| crystal | space group | method | result |
|---|---|---|---|
| Sc3Zn2Al3 | Cmcm | r²SCAN | electric field gradient (EFG) Vzz at zinc nuclei 3.26 ×10²¹ V/m²; electric field gradient asymmetry η at the zinc nucleus 0.09; magnitude of e²qQ/h at the Zn site 9.61 MHz; max. NQR freq. (Zn) 2.88 MHz |
| CsNdP4O12 | P21/c | r²SCAN | ⟨V_Bader⟩(Cs) 35.7 Å³; ⟨V_Bader⟩(Nd) 15.9 Å³; ⟨V_Bader⟩(P) 2.9 Å³; ⟨V_Bader⟩(O) 16.0 Å³ |
| ScHfZr | I4mm | r²SCAN | N(EF) including spin-orbit coupling 1.46 per eV per atom; E_coh (SOC) 5.12 eV atom⁻¹ |
| SrRu2Al2B | P4/mmm | r²SCAN | number of 4d electrons per ruthenium atom in filled states 7.5; DOS-weighted average of E − EF over occupied Ru 4d states -2.61 eV; number of 3p electrons per aluminum atom in filled states 2.1; DOS-weighted average of E − EF over occupied Al 3p states -2.65 eV; number of 2p electrons per boron atom in filled states 2.3; DOS-weighted average of E − EF over occupied B 2p states -3.54 eV |